Simulation summary

According to DFT (r2SCAN), a sheet of HfSeTe in P3m1 (1 layer) has a near-Fermi-level density of states (DOS, window half-width ≈ 0.2 eV) of 0.131 states/eV per atom.
At the PET-MAD-S 1.6 (machine-learned potential) level, Zn2InGa3Te8 in C2 shows a polycrystalline transverse sound velocity of 1.934 km s⁻¹ and a Debye temperature from elastic wave velocities of 202.0 K.
According to DFT (PBEsol), the (11-20) surface of AlB2-type CrB2 in P6/mmm (5.9 Å film) has a nearest-neighbor distance averaged over all atoms of 1.863 Å, a geometric slab thickness excluding atomic radii of 4.571 Å and a shortest interatomic contact of 1.673 Å.
At the MACE-MPA-0 (machine-learned potential) level, a (010)-oriented surface of orthorhombic CoFe₃NiPd in #38 (film thickness 7.4 Å) shows a surface energy of 2.05 J m⁻².
According to DFT (PBE), a neutral C vacancy (site 1 of 2) in Si4CGe3 in Pm (32-atom cell, from the pure elements) has a ΔEf of -0.16 eV.
According to DFT (r2SCAN), a (010)-oriented surface of orthorhombic As₃Ga₂In in #36 (film thickness 10.6 Å) has a nearest-neighbor distance averaged over all atoms of 2.455 Å, a geometric slab thickness excluding atomic radii of 8.896 Å and a shortest interatomic contact of 2.355 Å.
At the DFT (PBE) level, a sheet of gallium(II) sulfide (GaS) shows a lattice parameter a of 3.642 Å and a height difference Δz between the highest and lowest atoms of 4.671 Å.
At the DFT-LDA level, monoclinic Al₂NbO₈Ta in #8 shows an E_f of -3.29 eV per atom.
According to PBE+D3, cubic Ga₄P₃Sb in #215 has a shear modulus (VRH average) of 44.02 GPa, a Young's modulus (Voigt–Reuss–Hill average) of 108.8 GPa, a mixing energy relative to GaSb and GaP in the F4̄3m structure of 63.45 meV atom⁻¹, a Poisson's ratio (Voigt–Reuss–Hill average) of 0.235, an empirically estimated Vickers hardness of 6.647 GPa and a polycrystalline longitudinal sound velocity of 5.311 km s⁻¹.
At the DFT (r2SCAN) level, a (112̄0)-oriented surface of rhombohedral Al₂AsSb in #160 (film thickness 8.4 Å) shows a nearest-neighbor distance averaged over all atoms of 2.494 Å, a geometric slab thickness excluding atomic radii of 7.215 Å and a shortest interatomic contact of 2.424 Å.
At the DFT (PBE) level, the (010) surface of Hg3Zn2SeTe4 in Cm (9.0 Å film) shows an electron affinity χ of 4.25 eV.
At the rev-vdW-DF2 level, a sheet of Sb2SeTe2 in R3m (1 layer) (remark: doubtful) shows an ionisation energy of 5.15 eV.